formula  symmetry  system  theory  remark  result
KLiWO4  I-4  -  vdW-DF3-opt2  -  computed electronic band gap 5.06 eV
YInNa2I6  R3  -  PET-OMAD-S (machine-learned potential)  -  wavenumber of the lowest-lying optical phonon at the Brillouin zone centre (negative if imaginary) 29.07 cm⁻¹
Sn2Cd2SSe3  R3m  on the lattice of Sn2Ge2SSe3  MACE-MPA-0 (machine-learned potential)  -  wavenumber of the lowest-lying optical phonon at the Brillouin zone centre (negative if imaginary) 12.66 cm⁻¹
TiWC  P-3m1  constrained to the WMoC lattice  DFT-HSE06  -  density of states N(E) averaged over approximately EF ± 0.2 eV 0.458 states/eV per atom
Y4AsSb3  Cmmm  -  DFT (LDA)  -  density of states N(E) averaged over approximately EF ± 0.4 eV 0.168 states/eV per atom
cubic perovskite cesium magnesium chloride  Pm-3m  -  B3PW91  -  wavenumber of the lowest-lying optical phonon at the Brillouin zone centre (negative if imaginary) 77.89 cm⁻¹
SrNiH6  R-3m  -  DFT-PBEsol  -  computed lowest direct bandgap 2.305 eV
RhV8  I4/mmm  under uniaxial strain of +2.4% in the [001] direction  DFT-r2SCAN  -  average volume per atom 13.3 A^3/atom
Hg4MgSe2Te3  I-4m2  -  DFT-HSE06  -  average volume per atom 32.2 A^3/atom
AgZrNb  I4mm  constrained to the HfZrAg lattice  DFT-HSE06  -  computed electronic band gap 0.00 eV
MnCoGa  I4mm  -  DFT-r2SCAN  -  bulk modulus 156 GPa
MgSiSe3  R-3  -  DFT-r2SCAN  -  average volume per atom 21.3 A^3/atom
BaSrAg4Ge2Si2  Amm2  +4.5% biaxial strain in the (001) plane  DFT-r2SCAN  without LO-TO splitting  ω_max(Γ) 312 cm⁻¹
RuIrCaGe2  I-4m2  -  DFT-HSE06  -  elastic stiffness constant C33 186.9 GPa; elastic stiffness constant C44 53.81 GPa; Poisson's ratio (Voigt–Reuss–Hill average) 0.262; polycrystalline P-wave velocity 4.971 km/s; transverse elastic wave velocity in the polycrystal 2.824 km/s; Debye temperature from elastic constants 357.3 K
Ni2PdRhGe2  P4mm  -  r²SCAN+rVV10  -  density of states N(E) averaged over approximately EF ± 0.2 eV 0.371 states/eV per atom
YAl2  P6/mmm  -1% biaxial strain in the (0001) plane  MS-B86bl  -  density of states N(E) averaged over approximately EF ± 0.2 eV 0.405 states/eV per atom; mean carrier speed at the Fermi energy 6.082 10⁵ m/s; mean biaxial stress (tension positive) -1.630 GPa
Mg5Ni  P4/mmm  -  MS-B86bl  -  density of states N(E) averaged over approximately EF ± 0.2 eV 0.450 states/eV per atom
Rb2PbZnF6  Fm-3m  -  r²SCAN+rVV10  -  average volume per atom 17.1 A^3/atom
ZnMgO2  P63mc  pressurized to 9 GPa  DFT-r2SCAN  -  average volume per atom 11.2 A^3/atom
PtTe5  Cmmm  pressurized to 1.5 GPa  r²SCAN+rVV10  -  unit-cell parameter a 4.004 Å; cell length b 14.31 Å; c 5.968 Å; ρ 8.092 g/cm^3; mean nearest-neighbour (NN) spacing 2.839 Å
ZnCd2MgSe4  Amm2  -  DFT-HSE06  -  computed lowest direct bandgap 2.081 eV
D03 triiron silicide  -  under uniaxial strain of -2.4% in the [110] direction  MACE-MPA-0 (machine-learned potential)  -  wavenumber of the lowest-lying optical phonon at the Brillouin zone centre (negative if imaginary) 191.8 cm⁻¹
VMnIn  I4mm  -  LAK  doubtful: it includes the strain energy of another functional's geometry  ΔHf 0.39 eV/atom
Si  Ia-3  -0.8% biaxial strain in the (001) plane  WC  -  strain energy Es 1.475 meV/atom; mean biaxial stress (tension positive) -1.546 GPa